DFT results

Si substituting for Ti at the coincidence interface of C54 TiSi2(001) with bcc Ta(110), one antisite atom per 1.18 nm², matched at 6:15 surface cells, rotated by 10.7°, Ta strained by 1.6% and 0.2%, with a the shortest axis and c the longest by RPBE (remark: the same calculation in r2SCAN missed its lab check; an idealized interface, with no sites tried inside the Ta; the conductor would break within itself first) → Rice-Wang change in the work of separation per antisite atom (negative if embrittling) (antisite atom on the TiSi2 fracture surface) -0.28 eV
amorphous InGaZnO4 generated with a cooling rate of 3 K/ps, Ga atom (bonded to 4 O at 1.81 to 1.97 Å) (the lower in coupling of 2 such), defect-free, quenched sample 2 by HSE06 on r2SCAN geometries (remark: such values missed their lab check; a learned potential made the glass) → quadrupole coupling C_Q of ⁷¹Ga -27.9 MHz
Sr-site-substituted SrZrO3 in the perovskite structure (6 Ba per 8 f.u.), one quasi-random cell, stress-free, space group P21/m, pseudocubic axes a ≤ b ≤ c by LDA (remark: the same calculation in r2SCAN+rVV10 missed its lab check) → soft-mode frequency along a 76 cm-1, soft-mode frequency along b 118 cm-1, soft-mode frequency along c 118 cm-1, soft-mode share of the ionic permittivity along a 0.14, soft-mode share of the ionic permittivity along b 0.31, soft-mode share of the ionic permittivity along c 0.11
tetragonal germanium dioxide, fluorine–nitrogen complex (F_O–N_O), charge 0 by r2SCAN (remark: such values missed their lab check) → initial-state Ge 2p binding-energy shift from the perfect crystal (mean over 2 atoms 1.5 Å from the defect's centre) -0.08 eV, initial-state O 1s binding-energy shift from the perfect crystal (mean over 4 atoms 2.4 Å from the defect's centre) -0.05 eV, initial-state Ge 2p binding-energy shift from the perfect crystal (one atom 3.1 Å from the defect's centre) -0.38 eV, initial-state Ge 2p binding-energy shift from the perfect crystal (one atom 3.2 Å from the defect's centre) 0.28 eV, initial-state O 1s binding-energy shift from the perfect crystal (mean over 4 atoms 3.6 Å from the defect's centre) 0.14 eV, initial-state O 1s binding-energy shift from the perfect crystal (mean over 4 atoms 3.7 Å from the defect's centre) -0.16 eV